A neutral cesium vacancy defect (v_{Cs}) in trigonal CsCu3S2 [No. 164] (pure-element reservoirs, 36-atom supercell) was studied in DFT-HSE06 (remark: doubtful: it includes the strain energy of another functional's geometry), where its defect formation energy equals 3.82 eV.

monoclinic Fe5Pt4Pd(110) [No. 10] (thickness t = 6.9 Å) was studied in DFT-r2SCAN, where its work function φ equals 4.60 eV.

Within vdW-DF3-opt2, neutral interstitial hydrogen (H_{i}) in tetragonal MgNbPt2 [No. 123] (pure-element reservoirs, 32-atom supercell) (remark: doubtful: it includes the strain energy of another functional's geometry) is found to have a defect formation energy of 0.26 eV.

Hf2ZrTi3N6 [Cm] was studied in r2SCAN+rVV10, where its near-Fermi-level density of states (DOS, window half-width ≈ 0.4 eV) equals 0.371 states/eV per atom.